First-principles data

Crystal & Space group & System & Theory & Remark & Electron band mass [mₑ] & measured \\
\hline
Pb2BiNbO6 & No. 12 & - & LMBJ & - & 0.68 & - \\
Pb3GeSe4 & I4/mmm & - & LAK & - & 0.22 & - \\
cotunnite (PbCl2) & No. 62 & - & rev-vdW-DF2 & - & 0.94 & - \\
C6H12N2S4 & No. 2 & - & DFT (LDA) & doubtful: the gap is so narrow that the bands may be inverted & 0.42 & - \\
RbBrCl2 & No. 166 & -2% biaxial strain in the (0001) plane & rSCAN & - & 1.10 & - \\
SnY4S7 & No. 164 & - & SCAN+rVV10 & - & 0.46 & - \\
wurtzite MgSe & P63mc & -1.5% uniaxial strain along [11-20] & DFT-r2SCAN & - & 0.22 & - \\
C4Br4S3 & No. 2 & - & HISS+SOC & - & 1.61 & - \\
C2N4O4S3 & C2/c & -3% biaxial strain in the (001) plane, other dimensions held & rVV10 & - & 2.48 & - \\
InS & No. 194 & - & AK13 & - & 0.33 & InS (orthorhombic, Pnnm): electron mass 0.4 m_e \\
NaSc2BiO6 & No. 146 & - & HLE17 & - & 1.07 & - \\
C9H5N & No. 2 & +1.5% biaxial strain in the (001) plane & r²SCAN+D3(BJ) & - & 2.03 & - \\
Mg3SnSe2Te2 & No. 160 & +2.4% biaxial strain in the (11-20) plane & DFT-PBEsol & - & 0.24 & - \\
C2H6O6 & No. 14 & - & MS1 & - & 3.74 & - \\
IrSi4O10 & P4/ncc & - & BEEF-vdW & doubtful & 5.40 & - \\
C6Al2Cl10N2S4 & No. 2 & at 1 GPa & BEEF-vdW & doubtful & 1.96 & - \\
LiLa2AuO2S2 & No. 115 & - & HSE12s & - & 0.36 & - \\
C8H6O2 & No. 14 & - & r²SCAN+D4 & - & 2.90 & - \\
BaCaSbH & No. 186 & - & HLE17 & - & 1.28 & - \\
ZrGa2F8 & No. 12 & - & DFT-r2SCAN & doubtful & 3.58 & - \\
Al2B3P4As & No. 160 & - & TASK & - & 0.37 & - \\
ordered BiTa0.5Nb0.5O4 & No. 13 & - & DFT-PBEsol & - & 0.48 & - \\
Ba2GeSe2S2 & No. 11 & - & GLLB-SC & - & 0.70 & - \\
BiCrI6 & No. 5 & - & MGGAC & - & 1.64 & - \\
Sr3ZrTi2O9 & No. 164 & - & AM05 & - & 0.56 & - \\
Al6P3AsSb2 & No. 156 & - & DFT-HSE06 & - & 0.35 & - \\
LiAs3O8 & No. 12 & - & DFT-r2SCAN & - & 0.53 & - \\
C8H10N2O6 & No. 1 & at 4.5 GPa & rVV10 & doubtful & 3.62 & - \\
LaSO & Cmce & - & DFT-PBEsol & - & 0.63 & - \\
thiourea (CH4N2S) & No. 62 & +2.4% uniaxial strain along [001] & r²SCAN+D3(BJ) & - & 1.41 & - \\
C6H8O4 & No. 1 & at 2 GPa & TASK & doubtful & 2.86 & - \\
ZnHg2SSe2 & No. 36 & - & DFT-HSE06 & - & 0.07 & - \\